DFT results

crystal & symmetry & functional & remark & Zn₃SnSe₄–Mg₃SnSe₄ mixing energy (I4̄2m endmembers as reference) [meV per atom] \\
\hline
Mg₂ZnSnSe₄ & I4̄2m & GGA-PBEsol & doubtful: the cell and its end members may not have kept one structure & -6.362 \\